Task: estimate the r²SCAN+rVV10 result for the reaction MoO2Cl2 → MoO2Cl2* (between the inhibitors) at a full inhibitor layer of butanethiol (bound by BuSH → C4H9S* + ½ H2; 6.1 per nm²), less one molecule per cell, on clean W(110) (1.48 nm² cell) (remark: not checked against measurements; the inhibitors move aside, over an unknown barrier; the reference layer relaxed to a lower form).
Answer: final-state energy with products adsorbed, relative to reactants at infinite separation -4.63 eV

Q: What does optB88-vdW//r²SCAN+rVV10 give for the reaction [C6H6N]* + GaCl3 → Cl* + [C6H6N]GaCl2 at a full inhibitor layer of aniline (bound by aniline + OH* → C6H6N* + H2O; 4.5 per nm²) on amorphous Al2O3 with 7.2 OH per 100 Å² of surface (1.11 nm² cell) (remark: not checked against measurements; one patch of a glass that a learned potential made; the slab has a lower form)?
A: The ΔE_r for non-interacting reactants going to non-interacting products is 0.34 eV.

Task: estimate the r²SCAN+rVV10 result for the reaction Ru(acac)3 → C15H20O6Ru* + H* (by C-H scission; Ru(acac)3 = tris(acetylacetonato)ruthenium) at a full inhibitor layer of butanethiol (bound by BuSH → C4H9S* + ½ H2; 5.7 per nm²) on clean Ru(0001) (1.57 nm² cell) (remark: not checked against measurements; a surface atom is drawn up, over an unknown barrier; from a constrained structure, not a true saddle).
Answer: transition-state energy relative to the separated reactants 3.60 eV, activation energy E_a referenced to the adsorbed state 4.37 eV and transition-state energy difference between the inhibited and uninhibited surfaces (inhibited − uninhibited, each at its best site) 7.23 eV

Task: estimate the transition-state theory on rev-vdW-DF2//r²SCAN+rVV10 result for the reaction Hf(NMe2)4 → C8H23HfN4* + H* (by C-H scission; Hf(NMe2)4 = tetrakis(dimethylamido)hafnium) on bare NiSi(010), in the setting Pnma, whose b is the shortest axis (1.13 nm² cell, gas at 10 Pa) (remark: this method missed its lab check on sticking probabilities; crowded by its periodic images; the slab has a lower form; with estimated vibrations).
Answer: activation energy for reaction out of the adsorbed state from the Arrhenius equation at 250 °C 1.19 eV, log10[k(250 °C)/s⁻¹] for the adsorbed precursor state reacting 1.0, decadic logarithm of the reverse reaction rate constant, k in s⁻¹, at 250 °C 9.1 and base-10 logarithm of the reactive sticking coefficient, 250 °C 0.0

Q: What does rev-vdW-DF2//r²SCAN+rVV10 give for tricarbonyl(trimethylenemethane)ruthenium adsorbed on a full inhibitor layer of (dimethylamino)dimethyl(octyl)silane (bound by SiMe2(nOct)(NMe2) → SiC12H28N* + ½ H2; 1.1 per nm²), less one molecule per cell, on bare TiN(100) (1.78 nm² cell) (remark: not checked against measurements; its electronic state is in doubt)?
A: The molecular adsorption energy, E(surface + molecule) − E(surface) − E(molecule) is -1.20 eV.

Q: What does transition-state theory on optB88-vdW//r²SCAN+rVV10 give for the reaction Ru(acac)(CO)2* + H2 → RuH(CO)2* + Hacac on amorphous Ta2O5 with 4.7 OH per nm², carrying the product of O-H* + Ru(acac)2(CO)2 → O-Ru(acac)(CO)2* + Hacac (1.27 nm² cell, gas at 10 Pa) (remark: not checked against measurements; one patch of a glass that a learned potential made; the precursor's own reaction is doubtful; the reference surface relaxed to a lower form; the slab has a lower form)?
A: The E_a,des of the gaseous product at 250 °C (Arrhenius) is 0.66 eV and the 250 °C desorption rate constant of the gaseous product, as log10(k/s⁻¹) is 11.7.

Q: What does transition-state theory on ωB97M-V//r²SCAN+rVV10 give for the reaction O-[C3H9Si]* + SiH2I2 → O-SiH2I* + [C3H9Si]I at a full inhibitor layer of (dimethylamino)trimethylsilane (bound by SiMe3(NMe2) + H* → SiC3H9* + C2H7N; 2.8 per nm²) on amorphous SiO2 with 4.1 OH per 100 Å² of surface (1.45 nm² cell, gas at 10 Pa) (remark: not checked against measurements; one patch of a glass that a learned potential made; the slab has a lower form; with estimated vibrations)?
A: The log10[k(400 °C)/s⁻¹] for the adsorbed precursor state reacting is -4.6.

Task: estimate the transition-state theory on rev-vdW-DF2//r²SCAN+rVV10 result for the reaction Mo(NMe2)3* + H2 → MoH(NMe2)2* + HNMe2 on β-Si3N4(0001) with 6.0 OH and 6.0 NH per nm², carrying the product of O-H* + Mo(NMe2)4 → O-Mo(NMe2)3* + HNMe2 (1.50 nm² cell, gas at 10 Pa) (remark: not checked against measurements; a bond of the adsorbed molecule is much longer than in the gas; the precursor's own reaction is doubtful; the slab has a lower form).
Answer: log₁₀ of the net reaction rate per surface site (s⁻¹) at 150 °C, side reactions ignored -11.0, log₁₀ of the net reaction rate per surface site (s⁻¹) at 250 °C, side reactions ignored -8.4, log₁₀ of the net reaction rate per surface site (s⁻¹) at 350 °C, side reactions ignored -6.7 and log₁₀ of the net reaction rate per surface site (s⁻¹) at 450 °C, side reactions ignored -5.4

Q: What does transition-state theory on optB88-vdW//r²SCAN+rVV10 give for the reaction MoO2Cl2 → MoO2Cl* + Cl* on aminated m-HfO2(001) slab carrying bridge-bonded NH2 (3.8 nm⁻²) and bridge-bonded OH (3.8 nm⁻²) (1.06 nm² cell, gas at 10 Pa) (remark: r2SCAN+rVV10 missed its lab check on sticking probabilities; a lower path may exist; the slab has a lower form)?
A: The log10[k(250 °C)/s⁻¹] for the adsorbed precursor state reacting is 6.1.

Task: estimate the r²SCAN+rVV10 result for the reaction MoH(C5H5)2* + H2 → MoH2(C5H5)* + CpH on amorphous TiO2 (4.1 OH per nm²) after chemisorption of molybdenocene dihydride (MoCp2H2) as O-MoH(C5H5)2* at O-H* sites with release of H2 (1.46 nm² cell) (remark: not checked against measurements; one patch of a glass that a learned potential made; the reference surface relaxed to a lower form; the surface rearranged as it relaxed).
Answer: final-state energy with products adsorbed, relative to reactants at infinite separation 0.24 eV, ΔE_r for non-interacting reactants going to non-interacting products 1.04 eV and byproduct desorption energy, E_des 0.80 eV

Q: What does HSE06-D3(BJ)//r²SCAN+rVV10 give for the reaction Ru(EtCp)2 → C14H17Ru* + H* (by C-H scission; Ru(EtCp)2 = bis(ethylcyclopentadienyl)ruthenium) at a full inhibitor layer of (dimethylamino)trimethylsilane (bound by SiMe3(NMe2) + H* → SiC3H9* + C2H7N; 2.7 per nm²), less one molecule per cell, on amorphous MoO3 slab with a surface OH density of 4.1 per nm², modeling the native oxide on molybdenum (1.46 nm² cell) (remark: not checked against measurements; a surface atom is drawn up, over an unknown barrier; one patch of a glass that a learned potential made)?
A: The final-state energy with products adsorbed, relative to reactants at infinite separation is -0.48 eV.

Q: What does optB88-vdW//r²SCAN+rVV10 give for the reaction [C3H7O]* + Hf(NMe2)4 → NMe2* + [C3H7O]Hf(NMe2)3 (Hf(NMe2)4 = tetrakis(dimethylamido)hafnium) at a full inhibitor layer of isopropanol (bound by iPrOH → C3H7O* + ½ H2; 3.4 per nm²), less one molecule per cell, on clean Cu(111) (1.48 nm² cell) (remark: not checked against measurements)?
A: The final-state energy with products adsorbed, relative to reactants at infinite separation is -1.27 eV and the ΔE_r for non-interacting reactants going to non-interacting products is 0.05 eV.

Q: What does transition-state theory on rev-vdW-DF2//r²SCAN+rVV10 give for HfCl4 adsorbed on a full inhibitor layer of butylphosphonic acid (bound by BuPO3H2 → PC4H10O3* + ½ H2; 5.4 per nm²), less one molecule per cell, on clean Co(0001) (1.47 nm² cell) (remark: not checked against measurements; with estimated vibrations)?
A: The 150 °C rate constant for desorption as the intact molecule, as log10(k/s⁻¹) is 12.0 and the 250 °C rate constant for desorption as the intact molecule, as log10(k/s⁻¹) is 12.9.

Q: What does HSE06-D3(BJ)//r²SCAN+rVV10 give for the reaction O-H* + MoO2Cl2 → O-MoO2Cl* + HCl at a full inhibitor layer of butanethiol (bound by BuSH + OH* → C4H9S* + H2O; 5.7 per nm²), less one molecule per cell, on wurtzite CoO(0001) with 5.7 bridging OH per nm² (a model of cobalt's native oxide) (1.40 nm² cell) (remark: not checked against measurements; from a constrained structure, not a true saddle; its electronic state is in doubt; the top may be a constrained point on the way into the layer)?
A: The transition-state energy relative to the separated reactants is -0.11 eV and the transition-state energy difference between the inhibited and uninhibited surfaces (inhibited − uninhibited, each at its best site) is 1.42 eV.

Task: estimate the transition-state theory on r²SCAN+rVV10 result for the reaction N-H* + Si(nPr)(OMe)3 → N-Si(nPr)(OMe)2* + MeOH (Si(nPr)(OMe)3 = trimethoxy(propyl)silane) on AlN(0001) surface terminated by NH2 on three quarters of the top Al and by NH3 on the remaining quarter (1.00 nm² cell, gas at 10 Pa) (remark: this method missed its lab check on sticking probabilities; a higher saddle may lie on the way; an unconfirmed saddle; from a constrained structure, not a true saddle; the polar slab has an unscreened field).
Answer: log₁₀ of the net reaction rate per surface site (s⁻¹) at 150 °C, side reactions ignored -20.3, log₁₀ of the net reaction rate per surface site (s⁻¹) at 250 °C, side reactions ignored -17.4, log₁₀ of the net reaction rate per surface site (s⁻¹) at 350 °C, side reactions ignored -15.5 and log₁₀ of the net reaction rate per surface site (s⁻¹) at 450 °C, side reactions ignored -14.0

Q: What does transition-state theory on optB88-vdW//r²SCAN+rVV10 give for the reaction O-H* + MoCl5 → O-MoCl4* + HCl on Si0.5Ge0.5(100), with OH on each dimer's Si and H on its Ge, on alternate sides of the row (1.22 nm² cell, gas at 10 Pa) (remark: r2SCAN+rVV10 missed its lab check on sticking probabilities; one random arrangement of the alloy)?
A: The log₁₀ of the net reaction rate per surface site (s⁻¹) at 150 °C, side reactions ignored is 4.2, the log₁₀ of the net reaction rate per surface site (s⁻¹) at 250 °C, side reactions ignored is 4.1, the log₁₀ of the net reaction rate per surface site (s⁻¹) at 350 °C, side reactions ignored is 4.1 and the log₁₀ of the net reaction rate per surface site (s⁻¹) at 450 °C, side reactions ignored is 4.1.